the (110) cubic RuZrSb surface [F-43m, no. 216] (d$_{slab}$ = 15.5 Å) was studied in r2SCAN+SOC (remark: doubtful: it includes the strain energy of another functional's geometry), where its surface energy γ equals 1.4 J/m².

Within r²SCAN, a neutral Pt vacancy (site 1 of 3) in Ba2Pt4Ga3Sn [P-4m2] (30-atom cell) is found to have a N(E) within ~0.4 eV of E$_F$ of 0.472 states/eV per atom.

Within HSE, a neutral Co-on-Au antisite in Sc5Co2Au [Fmmm] (32-atom cell, from the pure elements) (remark: doubtful: it includes the strain energy of another functional's geometry) is found to have a formation energy of 2.1 eV.

A sulfur atom occupying a chlorine lattice site (S$_{\mathrm{Cl}}$) in tetragonal ZrRb$_2$ClBr$_5$ [I4mm, no. 107] (1/4 substitution) was studied in DD-r2SCANH, where its total spin magnetic moment of the cell equals 1 μB and its largest on-site spin moment equals 0.512 μB.

A neutral Ti vacancy (site 1 of 2) in NbWTi2O8 [Cmm2] (24-atom cell) was studied in PBEsol+DMFT, where its maximum long-time d-shell magnetic moment in the paramagnetic phase equals 0.093 μB and its max. instantaneous d moment equals 1.197 μB.

Within HSE, a fluorine atom occupying an oxygen lattice site (F$_{\mathrm{O}}$) (next to 2 Te) in tetragonal rubidium tellurate [I4/mmm, no. 139] (1/20 substitution) (remark: doubtful: the cell isn't fully relaxed) is found to have a substitution energy of -0.7 eV.

Within MACE-MPA-0 (machine-learned potential), tetragonal FeBaP [P4/nmm, no. 129] is found to have a volume of 25 Å³/atom.

HfVO4 [I41md] was studied in GGA-PBEsol, where its formation energy per atom equals -2.9 eV atom⁻¹.